Calculations on As on Si's site next to C on O's site in alpha-quartz SiO2 (P3221) (charge -1, atom: As with 1 C at 1.79 Å and 2 O at 1.85 to 1.89 Å, part of the defect) with HSE06 ΔSCF on r²SCAN geometries (remark: such values missed their lab check) yield a core-level As 3d binding-energy shift (relative to As on Si's site at charge +1) of -6.32 eV.